tetragonal PdCo4Sc5 [P4/mmm] by r²SCAN → volume 16.0 Å³ per atom
monoclinic PaNa3Cl7 [Cm] by r2SCAN+rVV10 → volume 25.8 Å³ per atom
TlCuPuSeS2 [P21/m] by r2SCAN+rVV10 → volume 25.1 Å³ per atom
CeBiNpN2 [I4mm] by r²SCAN → volume 21.2 Å³ per atom